Simulation summary

At the PBEsol on r2SCAN+rVV10 geometries level, a slab model of the antipolar orthorhombic Pbca Hf0.5Zr0.5O2 (001) surface (free-standing, 4 cation layers) (indices based on a 10.0 × 5.2 × 5.1 Å unit cell, layered Hf/Zr ordering, bare surfaces) (remark: not checked against measurements; it may have no barrier to the lower form; only metastable) shows a surface energy σ (mean of both faces) of 1.75 J/m^2, an energy above the bulk monoclinic (P21/c) polymorph of 758.5 meV per cation and an absolute vacuum-level difference between the two surfaces of 0.00 eV. At the r2SCAN on r2SCAN+rVV10 geometries level, a slab model of the antipolar orthorhombic Pbca HfO2 (201) surface (free-standing, 8 cation layers) (hkl in the 10.0 × 5.2 × 5.0 Å cell setting, 3 H2O/74 Å² adsorbed on each face) (remark: the same calculation in r2SCAN+rVV10 missed its lab check) shows a surface energy σ (mean of both faces, relative to the crystal and free H2O at 0 K) of 0.54 J/m^2 and an energy of adsorption on the initially bare film, per H2O (negative when energetically favoured) of -1.830 eV. According to LDA on r2SCAN+rVV10 geometries, an isolated GeO2(001) slab of 6 cation planes built from the α-PbO2-like Pbcn phase (2×1 slab with H2O adsorbed on both sides, 2 per 46 Å² on each, indexed to a 4.3 × 5.3 × 4.8 Å cell) (remark: the same calculation in r2SCAN+rVV10 missed its lab check) has a surface energy σ (mean of both faces, relative to the crystal and free H2O at 0 K) of 0.29 J/m^2 and an energy of adsorption on the initially bare film, per H2O (negative when energetically favoured) of -1.835 eV. At the one-shot HSE06 on r2SCAN+rVV10 orbitals and geometries level, a polar o-phase (Pca21) ZrO2 (111) film with 6 layers of metal ions and vacuum on both sides (P along c, adsorption of 1 OH⁻ on the P+ surface and 1 H⁺ on the P− surface per 46 Å²) (remark: not checked against measurements) shows a surface energy σ (mean of both faces, relative to the crystal and free H2O at 0 K) of 0.92 J/m^2, a ΔE vs. bulk m-phase (P21/c) and free H2O at 0 K of 280.3 meV per cation, a bulk energy difference ΔE, parent phase minus monoclinic (P21/c) phase of 62.4 meV per cation and a ΔE_rxn per pair of charges added to the faces (clean-slab reference, H2O consumed, exothermic if negative) of -2.027 eV. According to r2SCAN on r2SCAN+rVV10 geometries, a freestanding (100) film of cubic-phase CeO2 (fluorite, space group Fm-3m) with a thickness of 6 cation layers (adsorbate: O as peroxide, atoms added per face per cell: 1, cell area: 29 Å²) (remark: not checked against measurements) has a surface energy σ (mean of both faces, relative to the crystal and free O2 at 0 K) of 1.50 J/m^2, an energy referenced to the cubic fluorite bulk (Fm-3m) and gaseous O2 at 0 K of 459.3 meV per cation, an adsorption energy per O atom as peroxide, relative to the bare film and O2 (negative if favorable) of -0.320 eV and an absolute vacuum-level difference between the two surfaces of 0.00 eV.